Relaxed structures from a DFT study of CoCp2 adsorbed on Ru(0001), with a quarter layer of O in hcp hollows (2×2)

They can include metastable forms and reference structures, such as a clean host or a free molecule. Learned potentials proposed many of the starting structures, and made any amorphous part.

A slab (C10CoH10O4Ru64, net moment 0.9 μB), relaxed in r2SCAN+rVV10 with the first 32 atoms held:
89
Lattice="10.788 0 0 -5.394 9.3427 0 0 0 28" pbc="T T F"
Ru 0 1.557 5
Ru 2.697 1.557 5
Ru 5.394 1.557 5
Ru 8.091 1.557 5
Ru -1.349 3.893 5
Ru 1.349 3.893 5
Ru 4.045 3.893 5
Ru 6.743 3.893 5
Ru -2.697 6.229 5
Ru 0 6.229 5
Ru 2.697 6.229 5
Ru 5.394 6.229 5
Ru -4.045 8.564 5
Ru -1.349 8.564 5
Ru 1.349 8.564 5
Ru 4.045 8.564 5
Ru 1.349 0.779 7.126
Ru 4.045 0.779 7.126
Ru 6.743 0.779 7.126
Ru 9.44 0.779 7.126
Ru 0 3.114 7.126
Ru 2.697 3.114 7.126
Ru 5.394 3.114 7.126
Ru 8.091 3.114 7.126
Ru -1.349 5.45 7.126
Ru 1.349 5.45 7.126
Ru 4.045 5.45 7.126
Ru 6.743 5.45 7.126
Ru -2.697 7.786 7.126
Ru 0 7.786 7.126
Ru 2.697 7.786 7.126
Ru 5.394 7.786 7.126
Ru 0.007 1.553 9.216
Ru 5.402 1.552 9.213
Ru -2.689 6.225 9.213
Ru 2.704 6.226 9.214
Ru 2.701 1.535 9.274
Ru 8.095 1.527 9.269
Ru -1.321 3.905 9.27
Ru 1.33 3.903 9.27
Ru 4.066 3.899 9.275
Ru 6.72 3.909 9.266
Ru 0.003 6.2 9.269
Ru 5.402 6.2 9.269
Ru -4.017 8.574 9.271
Ru -1.373 8.577 9.266
Ru 1.377 8.575 9.27
Ru 4.019 8.578 9.266
Ru 2.696 3.114 11.313
Ru 8.091 3.114 11.264
Ru 0 7.786 11.264
Ru 5.394 7.787 11.264
Ru 1.429 0.721 11.36
Ru 3.979 0.728 11.353
Ru 6.826 0.73 11.367
Ru 9.358 0.731 11.36
Ru -0.009 3.201 11.358
Ru 5.408 3.2 11.351
Ru -1.263 5.402 11.365
Ru 1.272 5.417 11.352
Ru 4.136 5.414 11.352
Ru 6.667 5.406 11.366
Ru -2.695 7.873 11.365
Ru 2.697 7.872 11.366
O -0.006 1.545 12.491
O 5.402 1.56 12.511
O -2.689 6.224 12.504
O 2.711 6.221 12.511
H 3.755 3.769 13.62
C 2.857 3.225 13.886
H 1.386 4.878 14.23
H 3.647 1.163 14.253
C 1.637 3.835 14.342
C 2.836 1.867 14.356
C 1.571 1.618 14.96
C 0.832 2.832 14.951
H -0.166 2.972 15.335
H 1.235 0.671 15.353
Co 2.575 3.07 15.984
H 4.819 4.737 16.233
C 4.108 4.17 16.813
H 5.039 2.144 16.917
H 2.431 5.617 17.109
C 4.218 2.797 17.167
C 2.838 4.63 17.268
C 3.038 2.424 17.889
C 2.19 3.557 17.957
H 2.819 1.44 18.274
H 1.208 3.591 18.402
